Calculated properties

hydrogen-covered Si(001) with a (2×1) reconstruction, reaction SiH3CH3(g) + H* → SiH2CH3* + H2(g) (exchange with a surface group; the two bonds swap partners) at a surface Ge atom next to Si, periodic cell with a 2.36 nm² cross section
functional: transition-state theory on HSE06-D3(BJ)//r2SCAN+rVV10 with a CCSD(T) cluster correction
remark: not checked against measurements
log10(r/s⁻¹) per free site from the gas at 1 Torr and 400 °C: -12.8
log10(r/s⁻¹) per free site from the gas at 1 Torr and 600 °C: -9.0
log10(r/s⁻¹) per free site from the gas at 1 Torr and 800 °C: -6.6
log10(r/s⁻¹) per free site from the gas at 1 Torr and 1000 °C: -4.9
log10 surface reaction rate constant (s⁻¹, from the adsorbed state, 400 °C): -4.8
log10 surface reaction rate constant (s⁻¹, from the adsorbed state, 600 °C): -0.6

otherwise H-covered Si(110), reaction SiH2Cl2(g) → SiH2Cl* + Cl* (dissociative adsorption) at two bonded surface atoms (bare Si and bare Si), 1.25 nm² cell
functional: transition-state theory on rev-vdW-DF2//r2SCAN+rVV10
remark: r2SCAN+rVV10 missed its lab check on barriers
log10(rate/s⁻¹) per free site from the gas at 1 Torr, 400 °C: 2.5
log10(rate/s⁻¹) per free site from the gas at 1 Torr, 600 °C: 2.2
log10(rate/s⁻¹) per free site from the gas at 1 Torr, 800 °C: 2.1
log10(rate/s⁻¹) per free site from the gas at 1 Torr, 1000 °C: 2.0
log10 k_ads→TS (k in s⁻¹) at 400 °C: 11.1
log10 k_ads→TS (k in s⁻¹) at 600 °C: 11.2

crystalline SiO₂ in the α-cristobalite form, (101) face, with 4.9 F atoms/nm², ligand transfer F* + Al(CH3)3 → CH3* + AlF(CH3)2, which hands CH3 to a top Si atom (originally bonded to 3 O and 1 F), lateral cell area of 1.63 nm²
functional: transition-state theory on ωB97M-V//r2SCAN+rVV10
remark: r2SCAN+rVV10 missed its lab check on barriers; a higher saddle may lie on the way
log10(rate/s⁻¹) per free site, from the gas at 1 Torr and 150 °C: -3.1
log10(rate/s⁻¹) per free site, from the gas at 1 Torr and 250 °C: -2.6
log10(rate/s⁻¹) per free site, from the gas at 1 Torr and 350 °C: -2.2
log10 k_ads→TS (s⁻¹) at 150 °C, adsorbed state as reactant: 3.5
log10 k_ads→TS (s⁻¹) at 250 °C, adsorbed state as reactant: 5.0
log10 k_ads→TS (s⁻¹) at 350 °C, adsorbed state as reactant: 6.0

otherwise H-covered 4H-SiC(000-1) with bilayer steps, reaction SiH4(g) → SiH3* + H* (dissociative adsorption) at two neighbouring atoms of a step's edge (bare Si and bare Si), 2.62 nm² cell
functional: transition-state theory on HSE06-D3(BJ)//r2SCAN+rVV10
remark: r2SCAN+rVV10 missed its lab check on barriers; a barrierless path may exist; a spin crossing wasn't calculated; a structure isn't fully relaxed; its electronic state is in doubt
log10(rate/s⁻¹) per free site from the gas at 1 Torr, 1100 °C: 4.5
log10(rate/s⁻¹) per free site from the gas at 1 Torr, 1350 °C: 4.4
log10(rate/s⁻¹) per free site from the gas at 1 Torr, 1600 °C: 4.4

β-Si3N4(0001) with 6.0 NH2 and 6.0 NH per nm², reaction N-SiH(NMe2)2* + NH3 → N-SiH(NH2)(NMe2)* + HNMe2 (co-reactant's ligand exchange; following N-H* + SiH(NMe2)3 → N-SiH(NMe2)2* + HNMe2; the grafted Si is bonded to one NH of the surface), 1.50 nm² cell
functional: transition-state theory on ωB97M-V//r2SCAN+rVV10 with a CCSD(T) cluster correction
remark: r2SCAN+rVV10 missed its lab check on barriers
log10(rate/s⁻¹) per free site from the gas at 1 Torr, 100 °C: -18.1
log10(rate/s⁻¹) per free site from the gas at 1 Torr, 200 °C: -14.0
log10(rate/s⁻¹) per free site from the gas at 1 Torr, 300 °C: -11.3
log10(rate/s⁻¹) per free site from the gas at 1 Torr, 400 °C: -9.4
log10 k_ads→TS (k in s⁻¹) at 100 °C: -12.5
log10 k_ads→TS (k in s⁻¹) at 200 °C: -7.5

hydroxylated monoclinic HfO₂(1̄11) surface with terminal and bridging OH densities of 2.3 and 2.3 nm⁻², respectively, reaction O-MoF5* + H2O → O-MoF4(OH)* + HF (co-reactant's ligand exchange; following O-H* + MoF6 → O-MoF5* + HF; the grafted Mo is bonded to two O of the surface), 1.31 nm² slab cell
functional: transition-state theory on HSE06-D3(BJ)//r2SCAN+rVV10
remark: r2SCAN+rVV10 missed its lab check on barriers; a higher saddle may lie on the way; the barrier may be largely the molecule's release from another site; the reference surface relaxed to a lower form
log10(rate/s⁻¹) per free site from the gas at 1 Torr, 400 °C: -3.2
log10 k_ads→TS (k in s⁻¹) at 100 °C: -13.7
log10 k_ads→TS (k in s⁻¹) at 200 °C: -8.1
log10 k_ads→TS (k in s⁻¹) at 300 °C: -4.5
log10 k_ads→TS (k in s⁻¹) at 400 °C: -1.9

2×1-reconstructed clean Ge(001), reaction C2H4(g) → C2H4* (addition to dangling bonds; one C atom bonds to each site) at neighbouring atoms of two dimers in one row (bare Ge and bare Ge), 2.56 nm² slab cell
functional: transition-state theory on r2SCAN+rVV10
remark: this method missed its lab check on barriers
log10(rate/s⁻¹) per free site from the gas at 1 Torr, 300 °C: 4.4
log10(rate/s⁻¹) per free site from the gas at 1 Torr, 400 °C: 4.1
log10(rate/s⁻¹) per free site from the gas at 1 Torr, 500 °C: 3.8
log10 k_ads→TS (k in s⁻¹) at 300 °C: 9.2
log10 k_ads→TS (k in s⁻¹) at 400 °C: 9.6
log10 k_ads→TS (k in s⁻¹) at 500 °C: 10.0

Si(001)-(2×1):H with one P atom in the nearest like top-layer position not directly bonded to the reaction site, which is itself not part of the H coverage, reaction SiHCl3(g) → SiHCl2* + Cl* (dissociative adsorption) at the two atoms of one dimer (bare Si and bare Si), no H on P, 2.36 nm² surface cell
functional: transition-state theory on rev-vdW-DF2//r2SCAN+rVV10
remark: r2SCAN+rVV10 missed its lab check on barriers
log10(rate/s⁻¹) per free site from the gas at 1 Torr, 400 °C: 2.0
log10(rate/s⁻¹) per free site from the gas at 1 Torr, 600 °C: 1.9
log10(rate/s⁻¹) per free site from the gas at 1 Torr, 800 °C: 1.9
log10(rate/s⁻¹) per free site from the gas at 1 Torr, 1000 °C: 1.9
log10 k_ads→TS (k in s⁻¹) at 400 °C: 10.4
log10 k_ads→TS (k in s⁻¹) at 600 °C: 10.7

GaN(0001) surface with spectator H adatoms away from the reaction site, reaction NH3(g) + CH3* → NH2* + CH4(g) (exchange with a surface group; the molecule's H atom bonds to the surface group's C atom, and the rest of the molecule stays on the surface) at a surface B atom next to Ga, θ(H) = 3/4, H adsorbed on a neighbouring Ga atom, in-plane cell area 1.05 nm²
functional: transition-state theory on ωB97M-V//r2SCAN+rVV10
remark: not checked against measurements
log10(rate/s⁻¹) per free site from the gas at 1 Torr, 700 °C: 1.7
log10(rate/s⁻¹) per free site from the gas at 1 Torr, 900 °C: 1.9
log10(rate/s⁻¹) per free site from the gas at 1 Torr, 1100 °C: 2.1
log10 k_ads→TS (k in s⁻¹) at 700 °C: 2.8
log10 k_ads→TS (k in s⁻¹) at 900 °C: 4.5
log10 k_ads→TS (k in s⁻¹) at 1100 °C: 5.8

am-Al₂O₃ with 7.2 F per nm² of surface, ligand transfer F* + TiCl4 → Cl* + TiFCl3, which hands Cl to a top Al atom (originally bonded to 2 O and 2 F), lateral cell area of 1.11 nm²
functional: transition-state theory on HSE06-D3(BJ)//r2SCAN+rVV10
remark: r2SCAN+rVV10 missed its lab check on barriers; a higher saddle may lie on the way; a lower path may exist; much of the barrier may be the way back from a partly reacted state; one patch of a glass that a learned potential made; the products lie above the transition state; the surface is metastable, as it has a lower form
log10(rate/s⁻¹) per free site, from the gas at 1 Torr and 150 °C: 2.5
log10(rate/s⁻¹) per free site, from the gas at 1 Torr and 250 °C: 2.0
log10(rate/s⁻¹) per free site, from the gas at 1 Torr and 350 °C: 1.8
log10 k_ads→TS (s⁻¹) at 150 °C, adsorbed state as reactant: 5.8
log10 k_ads→TS (s⁻¹) at 250 °C, adsorbed state as reactant: 7.3
log10 k_ads→TS (s⁻¹) at 350 °C, adsorbed state as reactant: 8.3

otherwise H-covered Si(001)-2×1, with one As atom in the nearest like top site that isn't bonded to the site, reaction SiHCl3(g) → SiHCl2* + Cl* (dissociative adsorption) at the two atoms of one dimer (bare Si and bare Si), no H on As, 2.36 nm² cell
functional: transition-state theory on rev-vdW-DF2//r2SCAN+rVV10
remark: r2SCAN+rVV10 missed its lab check on barriers
log10(rate/s⁻¹) per free site from the gas at 1 Torr, 400 °C: 2.0
log10(rate/s⁻¹) per free site from the gas at 1 Torr, 600 °C: 1.9
log10(rate/s⁻¹) per free site from the gas at 1 Torr, 800 °C: 1.8
log10(rate/s⁻¹) per free site from the gas at 1 Torr, 1000 °C: 1.8
log10 k_ads→TS (k in s⁻¹) at 400 °C: 10.4
log10 k_ads→TS (k in s⁻¹) at 600 °C: 10.7